Computed values

compound, space group, case, theory, remark, result
Ag2 Zr1, I4/mmm, "(100)-oriented surface, 5.3 Å thick film", HSEsol, doubtful, average DOS within approximately ±0.2 eV of the Fermi level 0.469 states/eV per atom
Ba2 La1 Rh1, P4/nmm, -, PBEsol, -, average volume per atom 40 Å3/atom
As2 Gd1 Ni4, P42/mnm, -, PBEsol, -, net magnetic moment μ 1.0 μB per atom
Br3 Cl1 I2 Rb2 Te1, Cm, -, HSE06, -, directional harmonic mean hole mass ⟨1/mh*⟩⁻¹ 1.209 m₀; excess enthalpy over a mechanical mixture of I4/m Rb2TeBr4I2 and I4/m Rb2TeCl4I2 1.265 meV per atom
Cr1 N6 Ti3 Zr2, Amm2, "neutral vacancy on the nitrogen sublattice (site 3 of 6), 24-atom supercell", PBEsol, -, mean radial shift ⟨Δr⟩ of the defect's first neighbours (negative if inward) 0.035 Å; maximum host-atom displacement 0.073 Å
ordered GaSe0.625S0.375, P3m1, "substitutional tin on the gallium site (site 2 of 8), substituted fraction x = 1/24", rVV10, doubtful, net spin magnetisation per cell 0.250 μ_B; maximum local spin moment 0.036 μ_B
ordered Cd0.5Hg0.25Zn0.25Te, Pm, "neutral mercury on the tellurium site (next to 1 Cd, 1 Hg and 2 Zn), supercell size: 32 atoms, reference: pure elements", SG4, doubtful: it includes the strain energy of another functional's geometry, energy of formation 2.0 eV
Al1 Ga1 Pt2 Sr1, I-4m2, "(100)-oriented surface, 4.2 Å thick film", WC, -, E_vac − EF 3.0 eV
Ni2 Pt1 Si4, R-3m, -, PBEsol, -, frequency of the lowest Γ-point optical mode (negative values denote imaginary frequencies) 74.51 cm⁻¹
In2Ga4P3As3, P-4m2, -, PBE0, -, theoretical largest energy gap near the Fermi level 1.990 eV; theoretical E_gap (HOMO-LUMO) 1.990 eV
Ba1 Ge1 Ni2, P63/mmc, "(10-10)-oriented surface, 10.7 Å thick film", r²SCAN, -, E_vac − EF 2.9 eV
Hf1 O8 Sn3, Immm, "neutral vacancy on the tin sublattice (site 1 of 2), 24-atom supercell", MS0, -, net spin magnetisation per cell 4 μ_B; maximum local spin moment 0.581 μ_B